DFT results

1. ZnIn₆Sn (space group C2/m): r2SCAN meta-GGA unscreened Drude plasma frequency ħω_p 8.53 eV, smallest principal value of unscreened ħω_p 8.30 eV, lowest plasmon excitation energy 11.38 eV, quasi-static Q_LSPR (−ε1/ε2) at 633 nm 2.1, solar-weighted absorptance of an optically thick sample 11 %, visible light transmission (VLT) through a 10 nm film 13 %
2. La₆RhZn₅ (space group Immm): r2SCAN meta-GGA unscreened Drude plasma frequency ħω_p 2.95 eV, smallest principal value of unscreened ħω_p 2.76 eV, lowest plasmon excitation energy 11.59 eV, quasi-static Q_LSPR (−ε1/ε2) at 633 nm 0.11, solar-weighted absorptance of an optically thick sample 38 %, visible light transmission (VLT) through a 10 nm film 22 %
3. MgPt₇As₂ (space group I4/mmm): r2SCAN meta-GGA unscreened Drude plasma frequency ħω_p 5.28 eV, smallest principal value of unscreened ħω_p 5.10 eV, lowest plasmon excitation energy 17.20 eV, quasi-static Q_LSPR (−ε1/ε2) at 633 nm 0.11, solar-weighted absorptance of an optically thick sample 37 %, visible light transmission (VLT) through a 10 nm film 19 %
4. V4AlC2S (space group P-6m2): r2SCAN meta-GGA unscreened Drude plasma frequency ħω_p 3.83 eV, smallest principal value of unscreened ħω_p 1.99 eV, lowest plasmon excitation energy 22.77 eV, solar-weighted absorptance of an optically thick sample 44 %, visible light transmission (VLT) through a 10 nm film 24 %, width of the hyperbolic frequency range 0.00 eV
5. Sr₇Ca (space group Fm3̄m): r2SCAN meta-GGA unscreened Drude plasma frequency ħω_p 3.26 eV, lowest plasmon excitation energy 4.29 eV, transparency bandwidth above the plasmon resonance 0.16 eV, quasi-static Q_LSPR (−ε1/ε2) at 633 nm 1.6, solar-weighted absorptance of an optically thick sample 31 %, visible light transmission (VLT) through a 10 nm film 62 %
6. CaY₂HfAs₄ (space group P2/m): r2SCAN meta-GGA unscreened Drude plasma frequency ħω_p 2.06 eV, smallest principal value of unscreened ħω_p 1.97 eV, lowest plasmon excitation energy 16.88 eV, solar-weighted absorptance of an optically thick sample 61 %, visible light transmission (VLT) through a 10 nm film 34 %, width of the hyperbolic frequency range 0.00 eV
7. Sr₂PdAu₃As₄ (space group P4̄m2): r2SCAN meta-GGA unscreened Drude plasma frequency ħω_p 3.85 eV, smallest principal value of unscreened ħω_p 2.60 eV, lowest plasmon excitation energy 12.81 eV, quasi-static Q_LSPR (−ε1/ε2) at 633 nm 0.14, solar-weighted absorptance of an optically thick sample 46 %, visible light transmission (VLT) through a 10 nm film 44 %
8. BaNb₄O₆ (space group P4/mmm): r2SCAN meta-GGA unscreened Drude plasma frequency ħω_p 3.29 eV, smallest principal value of unscreened ħω_p 2.93 eV, lowest plasmon excitation energy 13.40 eV, solar-weighted absorptance of an optically thick sample 59 %, visible light transmission (VLT) through a 10 nm film 37 %, width of the hyperbolic frequency range 0.00 eV
9. Y₂Sc₃S₄ (space group P3̄m1): r2SCAN meta-GGA unscreened Drude plasma frequency ħω_p 2.93 eV, smallest principal value of unscreened ħω_p 2.65 eV, lowest plasmon excitation energy 18.28 eV, quasi-static Q_LSPR (−ε1/ε2) at 633 nm 0.83, solar-weighted absorptance of an optically thick sample 39 %, visible light transmission (VLT) through a 10 nm film 56 %
10. La₂Pt₇ (space group R3̄m): r2SCAN meta-GGA unscreened Drude plasma frequency ħω_p 2.54 eV, smallest principal value of unscreened ħω_p 2.38 eV, quasi-static Q_LSPR (−ε1/ε2) at 633 nm 0.16, solar-weighted absorptance of an optically thick sample 39 %, visible light transmission (VLT) through a 10 nm film 19 %, width of the hyperbolic frequency range 0.00 eV
11. Y₄NiGa₁₂ (space group Im3̄m): r2SCAN meta-GGA unscreened Drude plasma frequency ħω_p 3.52 eV, lowest plasmon excitation energy 14.35 eV, quasi-static Q_LSPR (−ε1/ε2) at 633 nm 0.18, solar-weighted absorptance of an optically thick sample 32 %, visible light transmission (VLT) through a 10 nm film 13 %, mean imaginary part of the interband dielectric function from 800 to 2500 nm 62
12. LaMg4Cu (space group Pmma): r2SCAN meta-GGA unscreened Drude plasma frequency ħω_p 3.37 eV, smallest principal value of unscreened ħω_p 2.47 eV, lowest plasmon excitation energy 10.96 eV, quasi-static Q_LSPR (−ε1/ε2) at 633 nm 0.67, solar-weighted absorptance of an optically thick sample 32 %, visible light transmission (VLT) through a 10 nm film 24 %
13. EuIr₂Ge₂ (space group I4/mmm): r2SCAN meta-GGA unscreened Drude plasma frequency ħω_p 3.80 eV, smallest principal value of unscreened ħω_p 3.20 eV, lowest plasmon excitation energy 15.35 eV, solar-weighted absorptance of an optically thick sample 50 %, visible light transmission (VLT) through a 10 nm film 33 %, width of the hyperbolic frequency range 0.00 eV
14. Zr₅C₄O (space group Immm): r2SCAN meta-GGA unscreened Drude plasma frequency ħω_p 4.48 eV, smallest principal value of unscreened ħω_p 2.93 eV, lowest plasmon excitation energy 16.38 eV, solar-weighted absorptance of an optically thick sample 52 %, visible light transmission (VLT) through a 10 nm film 55 %, width of the hyperbolic frequency range 0.00 eV
15. Ti₃SnCN (space group P3̄m1): r2SCAN meta-GGA unscreened Drude plasma frequency ħω_p 3.72 eV, smallest principal value of unscreened ħω_p 2.48 eV, lowest plasmon excitation energy 15.72 eV, quasi-static Q_LSPR (−ε1/ε2) at 633 nm 0.09, solar-weighted absorptance of an optically thick sample 42 %, visible light transmission (VLT) through a 10 nm film 27 %
16. Fe₂PtAl (space group F4̄3m): r2SCAN meta-GGA unscreened Drude plasma frequency ħω_p 5.87 eV, lowest plasmon excitation energy 18.03 eV, quasi-static Q_LSPR (−ε1/ε2) at 633 nm 0.31, solar-weighted absorptance of an optically thick sample 40 %, visible light transmission (VLT) through a 10 nm film 28 %, mean imaginary part of the interband dielectric function from 800 to 2500 nm 20
17. La₂Ni₆ZnGe (space group C2/m): r2SCAN meta-GGA unscreened Drude plasma frequency ħω_p 2.47 eV, smallest principal value of unscreened ħω_p 2.06 eV, lowest plasmon excitation energy 12.74 eV, quasi-static Q_LSPR (−ε1/ε2) at 633 nm 0.41, solar-weighted absorptance of an optically thick sample 38 %, visible light transmission (VLT) through a 10 nm film 25 %
18. Pd₅GaTe (space group P4/mmm): r2SCAN meta-GGA unscreened Drude plasma frequency ħω_p 3.46 eV, quasi-static Q_LSPR (−ε1/ε2) at 633 nm 0.53, solar-weighted absorptance of an optically thick sample 37 %, visible light transmission (VLT) through a 10 nm film 23 %, width of the hyperbolic frequency range 0.00 eV, mean imaginary part of the interband dielectric function from 800 to 2500 nm 44
19. Sc₅Rh₆Sn (space group Cmmm): r2SCAN meta-GGA unscreened Drude plasma frequency ħω_p 3.54 eV, smallest principal value of unscreened ħω_p 3.00 eV, lowest plasmon excitation energy 11.69 eV, quasi-static Q_LSPR (−ε1/ε2) at 633 nm 0.16, solar-weighted absorptance of an optically thick sample 46 %, visible light transmission (VLT) through a 10 nm film 39 %
20. BaCaMgAl (space group F4̄3m): r2SCAN meta-GGA unscreened Drude plasma frequency ħω_p 3.70 eV, lowest plasmon excitation energy 9.94 eV, quasi-static Q_LSPR (−ε1/ε2) at 633 nm 0.18, solar-weighted absorptance of an optically thick sample 41 %, visible light transmission (VLT) through a 10 nm film 26 %, mean imaginary part of the interband dielectric function from 800 to 2500 nm 25
21. La6Ag5Zn (space group Immm): r2SCAN meta-GGA unscreened Drude plasma frequency ħω_p 3.93 eV, smallest principal value of unscreened ħω_p 3.83 eV, lowest plasmon excitation energy 10.89 eV, quasi-static Q_LSPR (−ε1/ε2) at 633 nm 0.26, solar-weighted absorptance of an optically thick sample 41 %, visible light transmission (VLT) through a 10 nm film 32 %
22. A15 Nb₃Si: r2SCAN meta-GGA unscreened Drude plasma frequency ħω_p 4.00 eV, lowest plasmon excitation energy 19.97 eV, solar-weighted absorptance of an optically thick sample 37 %, visible light transmission (VLT) through a 10 nm film 17 %, mean imaginary part of the interband dielectric function from 800 to 2500 nm 51
23. La₆Ru₂RhPt (space group R3): r2SCAN meta-GGA unscreened Drude plasma frequency ħω_p 2.51 eV, smallest principal value of unscreened ħω_p 2.39 eV, lowest plasmon excitation energy 10.28 eV, solar-weighted absorptance of an optically thick sample 45 %, visible light transmission (VLT) through a 10 nm film 22 %, width of the hyperbolic frequency range 0.00 eV
24. Cs₂NaGeSb₂ (space group Ibam): r²SCAN+rVV10 unscreened Drude plasma frequency ħω_p 1.74 eV, smallest principal value of unscreened ħω_p 0.32 eV, lowest plasmon excitation energy 0.77 eV, interband absorption onset energy 1.32 eV, transparency bandwidth above the plasmon resonance 0.55 eV, solar-weighted absorptance of an optically thick sample 66 %
25. La₂AgAu (space group Pmc2₁): r2SCAN meta-GGA unscreened Drude plasma frequency ħω_p 2.46 eV, smallest principal value of unscreened ħω_p 2.23 eV, lowest plasmon excitation energy 11.02 eV, quasi-static Q_LSPR (−ε1/ε2) at 633 nm 0.61, solar-weighted absorptance of an optically thick sample 39 %, visible light transmission (VLT) through a 10 nm film 39 %
26. Zr4Ge3Si (space group Pm): r2SCAN meta-GGA unscreened Drude plasma frequency ħω_p 2.46 eV, lowest plasmon excitation energy 17.71 eV, solar-weighted absorptance of an optically thick sample 46 %, visible light transmission (VLT) through a 10 nm film 28 %, width of the hyperbolic frequency range 0.00 eV, mean imaginary part of the interband dielectric function from 800 to 2500 nm 41
27. Y₃Au₄In₂ (space group Amm2): r2SCAN meta-GGA unscreened Drude plasma frequency ħω_p 3.63 eV, smallest principal value of unscreened ħω_p 2.51 eV, lowest plasmon excitation energy 11.72 eV, quasi-static Q_LSPR (−ε1/ε2) at 633 nm 0.11, solar-weighted absorptance of an optically thick sample 42 %, visible light transmission (VLT) through a 10 nm film 25 %
28. V₄Sn₂CN (space group P3̄m1): r2SCAN meta-GGA unscreened Drude plasma frequency ħω_p 3.54 eV, smallest principal value of unscreened ħω_p 2.30 eV, lowest plasmon excitation energy 16.71 eV, solar-weighted absorptance of an optically thick sample 45 %, visible light transmission (VLT) through a 10 nm film 26 %, width of the hyperbolic frequency range 0.00 eV
29. Ba₂Au₆Sn₃ (space group P6̄2m): r2SCAN meta-GGA unscreened Drude plasma frequency ħω_p 3.68 eV, smallest principal value of unscreened ħω_p 3.53 eV, lowest plasmon excitation energy 10.62 eV, quasi-static Q_LSPR (−ε1/ε2) at 633 nm 0.41, solar-weighted absorptance of an optically thick sample 43 %, visible light transmission (VLT) through a 10 nm film 38 %
30. Zr₄InBiN₂ (space group P6̄m2): r2SCAN meta-GGA unscreened Drude plasma frequency ħω_p 4.39 eV, smallest principal value of unscreened ħω_p 2.25 eV, lowest plasmon excitation energy 14.25 eV, quasi-static Q_LSPR (−ε1/ε2) at 633 nm 0.08, solar-weighted absorptance of an optically thick sample 40 %, visible light transmission (VLT) through a 10 nm film 23 %
31. Rh₂PdIn₃ (space group P4/mmm): r2SCAN meta-GGA unscreened Drude plasma frequency ħω_p 5.16 eV, smallest principal value of unscreened ħω_p 4.68 eV, lowest plasmon excitation energy 11.80 eV, quasi-static Q_LSPR (−ε1/ε2) at 633 nm 0.20, solar-weighted absorptance of an optically thick sample 41 %, visible light transmission (VLT) through a 10 nm film 40 %
32. Ta4Ru5Al (space group P4/mmm): r2SCAN meta-GGA unscreened Drude plasma frequency ħω_p 4.13 eV, smallest principal value of unscreened ħω_p 1.89 eV, lowest plasmon excitation energy 16.53 eV, solar-weighted absorptance of an optically thick sample 44 %, visible light transmission (VLT) through a 10 nm film 18 %, width of the hyperbolic frequency range 0.15 eV